Computed values

r2SCAN+rVV10 run on Tl₂PdI₂Br₂ (space group Pmm2, No. 25) finished: electrons per atom (filled shells, Tl 6s) = 2.0, band centre from the valence band top (filled shells, Tl 6s) = -4.05 eV, electrons per atom (filled shells, Tl 6p) = 0.9, electrons per atom (filled shells, Pd 4d) = 9.0, band centre from the valence band top (filled shells, Pd 4d) = -2.05 eV, electrons per atom (filled shells, I 5p) = 5.1
DFT (r2SCAN) run on TiPd2In2 (space group Pmmn) finished: electrons per atom (filled shells, In 5p) = 2.2, band centre from the Fermi level (filled shells, In 5p) = -2.88 eV
DFT (r2SCAN) run on hexagonal CaAl₂O₄ finished: electrons per atom (filled shells, Al 3p) = 0.7, band centre from the valence band top (filled shells, Al 3p) = -2.90 eV, electrons per atom (filled shells, O 2p) = 5.3, band centre from the valence band top (filled shells, O 2p) = -1.87 eV
r2SCAN+rVV10 run on RbTlOsCl₆ (space group C2, No. 5) finished: electrons per atom (filled shells, Rb 4p) = 6.0, band centre from the valence band top (filled shells, Rb 4p) = -10.31 eV, electrons per atom (filled shells, Tl 6s) = 1.9, band centre from the valence band top (filled shells, Tl 6s) = -4.06 eV, electrons per atom (filled shells, Tl 6p) = 0.8, electrons per atom (filled shells, Os 5d) = 6.0
r2SCAN+U+rVV10 run on KMnBr₃ (space group Pnma, No. 62) finished: electrons per atom (filled shells, K 3p) = 6.0, band centre from the valence band top (filled shells, K 3p) = -12.45 eV, electrons per atom (filled shells, Mn 3d) = 5.2, band centre from the valence band top (filled shells, Mn 3d) = -3.24 eV, electrons per atom (filled shells, Br 4p) = 5.7, band centre from the valence band top (filled shells, Br 4p) = -1.92 eV
r2SCAN+rVV10 run on Cs₂Te₃ (space group Cmc2₁, No. 36) finished: electrons per atom (filled shells, Cs 5p) = 6.0, band centre from the valence band top (filled shells, Cs 5p) = -8.40 eV, electrons per atom (filled shells, Te 5s) = 1.9, band centre from the valence band top (filled shells, Te 5s) = -10.35 eV, electrons per atom (filled shells, Te 5p) = 4.5, band centre from the valence band top (filled shells, Te 5p) = -1.71 eV
DFT (r2SCAN) run on CsTlZnF₆ (space group Imma, No. 74) finished: electrons per atom (filled shells, Zn 3d) = 9.9, band centre from the valence band top (filled shells, Zn 3d) = -3.19 eV, electrons per atom (filled shells, F 2p) = 5.7, band centre from the valence band top (filled shells, F 2p) = -3.02 eV
r2SCAN+U run on FeP₂O₆ (space group C2/c, No. 15) finished: electrons per atom (filled shells, Fe 3d) = 6.1, band centre from the valence band top (filled shells, Fe 3d) = -3.36 eV, electrons per atom (filled shells, P 3p) = 0.9, band centre from the valence band top (filled shells, P 3p) = -7.27 eV, electrons per atom (filled shells, O 2p) = 4.8, band centre from the valence band top (filled shells, O 2p) = -5.18 eV
DFT (r2SCAN) run on ZrTiSbP (space group P6̄m2, No. 187) finished: electrons per atom (filled shells, Sb 5p) = 3.6, band centre from the Fermi level (filled shells, Sb 5p) = -2.92 eV, electrons per atom (filled shells, P 3p) = 3.8, band centre from the Fermi level (filled shells, P 3p) = -4.02 eV
DFT (r2SCAN) run on Cr2Pd9Au (space group P4/mmm) finished: electrons per atom (filled shells, Cr 3d) = 4.8, band centre from the Fermi level (filled shells, Cr 3d) = -1.85 eV, electrons per atom (filled shells, Pd 4d) = 9.3, band centre from the Fermi level (filled shells, Pd 4d) = -2.64 eV, electrons per atom (filled shells, Au 5d) = 9.7, band centre from the Fermi level (filled shells, Au 5d) = -4.06 eV
DFT (r2SCAN) run on Sr₂HIO₆ (space group P1, No. 1) finished: electrons per atom (filled shells, H 1s) = 0.3, band centre from the valence band top (filled shells, H 1s) = -6.33 eV, electrons per atom (filled shells, I 5p) = 1.4, band centre from the valence band top (filled shells, I 5p) = -5.53 eV, electrons per atom (filled shells, O 2p) = 5.1, band centre from the valence band top (filled shells, O 2p) = -2.00 eV
DFT (r2SCAN) run on MnPd₅Zn₆ (space group Immm, No. 71) finished: electrons per atom (filled shells, Mn 3d) = 5.6, band centre from the Fermi level (filled shells, Mn 3d) = -3.31 eV, electrons per atom (filled shells, Pd 4d) = 9.6, band centre from the Fermi level (filled shells, Pd 4d) = -3.38 eV, electrons per atom (filled shells, Zn 3d) = 10, band centre from the Fermi level (filled shells, Zn 3d) = -7.53 eV
DFT (r2SCAN) run on BaGa₃Al₄ (space group P4/mmm, No. 123) finished: electrons per atom (filled shells, Al 3p) = 2.0, band centre from the Fermi level (filled shells, Al 3p) = -3.98 eV
DFT (r2SCAN) run on Ti₆Ir₅Pt (space group C2/m, No. 12) finished: electrons per atom (filled shells, Ti 3d) = 2.8, band centre from the Fermi level (filled shells, Ti 3d) = -2.70 eV, electrons per atom (filled shells, Ir 5d) = 8.0, band centre from the Fermi level (filled shells, Ir 5d) = -3.59 eV, electrons per atom (filled shells, Pt 5d) = 8.9, band centre from the Fermi level (filled shells, Pt 5d) = -4.50 eV
r2SCAN+rVV10 run on La₂PdTe (space group Cmcm, No. 63) finished: electrons per atom (filled shells, La 5d) = 2.1, band centre from the Fermi level (filled shells, La 5d) = -2.34 eV, electrons per atom (filled shells, La 4f) = 0.2, band centre from the Fermi level (filled shells, La 4f) = -2.24 eV, electrons per atom (filled shells, Pd 4d) = 9.2, band centre from the Fermi level (filled shells, Pd 4d) = -3.17 eV
DFT (r2SCAN) run on Al₄SnS₇ (space group Pc, No. 7) finished: electrons per atom (filled shells, Al 3p) = 1.6, electrons per atom (filled shells, Sn 5s) = 1.9, band centre from the valence band top (filled shells, Sn 5s) = -4.59 eV, electrons per atom (filled shells, Sn 5p) = 1.6, electrons per atom (filled shells, S 3p) = 4.7, band centre from the valence band top (filled shells, S 3p) = -2.35 eV
DFT (r2SCAN) run on MgHfPt₂Al₂ (space group P3̄m1, No. 164) finished: electrons per atom (filled shells, Hf 5d) = 3.1, band centre from the Fermi level (filled shells, Hf 5d) = -2.84 eV, electrons per atom (filled shells, Pt 5d) = 9.0, band centre from the Fermi level (filled shells, Pt 5d) = -4.05 eV, electrons per atom (filled shells, Al 3p) = 2.5, band centre from the Fermi level (filled shells, Al 3p) = -3.56 eV
DFT (r2SCAN) run on ZnIn₂Sn (space group P4/mmm, No. 123) finished: electrons per atom (filled shells, Sn 5s) = 1.6, band centre from the Fermi level (filled shells, Sn 5s) = -6.44 eV, electrons per atom (filled shells, Sn 5p) = 2.3, band centre from the Fermi level (filled shells, Sn 5p) = -3.23 eV
DFT (r2SCAN) run on Y₂Fe₃Sn₅ (space group C2/m, No. 12) finished: electrons per atom (filled shells, Sn 5p) = 2.9, band centre from the Fermi level (filled shells, Sn 5p) = -3.36 eV
DFT (r2SCAN) run on Lu₃Ni₂Ge₃ (space group Cmcm, No. 63) finished: electrons per atom (filled shells, Lu 5d) = 2.2, band centre from the Fermi level (filled shells, Lu 5d) = -2.98 eV, electrons per atom (filled shells, Lu 4f) = 14, band centre from the Fermi level (filled shells, Lu 4f) = -4.95 eV, electrons per atom (filled shells, Ni 3d) = 8.8, band centre from the Fermi level (filled shells, Ni 3d) = -2.15 eV
r2SCAN+rVV10 run on SnGeSe₂ (space group R3m, No. 160) finished: electrons per atom (filled shells, Sn 5s) = 1.8, band centre from the valence band top (filled shells, Sn 5s) = -6.61 eV, electrons per atom (filled shells, Sn 5p) = 1.9, electrons per atom (filled shells, Ge 4s) = 1.9, band centre from the valence band top (filled shells, Ge 4s) = -7.43 eV, electrons per atom (filled shells, Ge 4p) = 2.0
DFT (r2SCAN) run on Ca₂Cu₃ (space group Cmce, No. 64) finished: electrons per atom (filled shells, Cu 3d) = 9.8, band centre from the Fermi level (filled shells, Cu 3d) = -3.11 eV
r2SCAN+U run on cubic perovskite PbVO₃ finished: electrons per atom (filled shells, O 2p) = 4.9, band centre from the Fermi level (filled shells, O 2p) = -4.24 eV
DFT (r2SCAN) run on Y₆MgSn₂S₁₄ (space group P3, No. 143) finished: electrons per atom (filled shells, Y 4d) = 1.7, electrons per atom (filled shells, Sn 5s) = 1.2, band centre from the valence band top (filled shells, Sn 5s) = -8.31 eV, electrons per atom (filled shells, Sn 5p) = 1.9, electrons per atom (filled shells, S 3p) = 4.8, band centre from the valence band top (filled shells, S 3p) = -2.07 eV